Computed values

- MoHfN (space group Pm): r²SCAN calculated band gap 0.0 eV
- Hf3SnO8 (space group P-43m): LDA calculated band gap 4.0 eV
- ZnCd₃S₄ (space group Pm), under biaxial strain of +0.5% in the (001) plane: PBEsol calculated band gap 1.1 eV
- WTeSe, sheet: GLLB-SC calculated band gap 2.0 eV